First-principles data

r2SCAN+rVV10 predicts that In5NaS8 in R-3m has a shear modulus of 24 GPa and a Young's modulus of 65 GPa. G0W0 from r2SCAN predicts that AlPt2Ba in Pmmn has a lifetime of electrons at 2 eV by G0W0 of 6.9 fs, an inelastic mean free path of electrons at 2 eV by G0W0 of 3.0 nm, an inelastic mean free path of electrons at 5 eV by G0W0 of 0.8 nm, a lifetime of holes at 2 eV by G0W0 of 10.4 fs and an inelastic mean free path of holes at 2 eV by G0W0 of 1.7 nm. PBE0 predicts that InAsO3 in R3m has a volume of 15.6 Å³ per atom. r²SCAN predicts that MnCuAl2 in P4/mmm has a largest atomic moment of 3.05 μB, a magnetisation of 0.00 T, a size of the spin polarisation at Fermi level of 0.00 % and a lead of parallel spins over the best other order of -22 meV per magnetic atom. r²SCAN predicts that CuGdSb2 in P4/nmm has a formation energy of -0.70 eV per atom. r²SCAN gives PtPdBaSb2 in I4/mmm a bulk modulus of 84 GPa. Boltzmann equation in r2SCAN+rVV10 gives NaAlPH in P63mc a share of the lattice thermal conductivity that is tunnelling between modes at 300 K by the Boltzmann equation in r2SCAN of 2.28 %, a ratio of the lattice thermal conductivity in r2SCAN with dispersion forces at 300 K in the best direction to that in the worst of 2.18, a lattice thermal conductivity in r2SCAN with dispersion forces at 300 K in the worst direction of 3.06 W/(m K), a mean width of the phonons, as a share of their frequency, in r2SCAN with dispersion forces at 300 K of 1.6 % and a mean lattice thermal conductivity at 300 K by the Boltzmann equation in r2SCAN of 5.46 W/(m K). r2SCAN+rVV10 predicts that silicon monoselenide in P2_1/c has a volume of 24.5 Å³ per atom. r2SCAN+rVV10 gives a (150) slab of Sn4In2NiEr2 in Cmmm (spin-restricted) a surface energy of 1.12 J/m². r²SCAN gives VZn2O4 in Imma a bulk modulus of 182 GPa. Boltzmann equation in r2SCAN+rVV10, with Ca's mass set to 24.3 predicts that Ca3Se2S in Cc (temperature: 300, mass of: Ca, mass: 24.3) has a share of the heat-carrying phonons' scattering that is by four-phonon collisions at 300 K by the Boltzmann equation in r2SCAN, with one element's mass changed of 9.2 %, a free path beyond which half of the heat is carried at 300 K by the Boltzmann equation in r2SCAN, with one element's mass changed of 20.1 nm, a lattice thermal conductivity along a at 300 K by the Boltzmann equation in r2SCAN, with one element's mass changed of 3.17 W/(m K), a lattice thermal conductivity along b at 300 K by the Boltzmann equation in r2SCAN, with one element's mass changed of 2.74 W/(m K) and a lattice thermal conductivity along c at 300 K by the Boltzmann equation in r2SCAN, with one element's mass changed of 3.17 W/(m K). r²SCAN gives HfNb2P in I-4 a lowest plasma frequency of any direction of 1.87 eV, a highest plasma frequency of any direction of 1.89 eV, a plasma frequency along a of 1.87 eV, a plasma frequency along b of 1.87 eV, a plasma frequency along c of 1.89 eV and a root-mean-square Fermi velocity of 1.91 10⁵ m/s.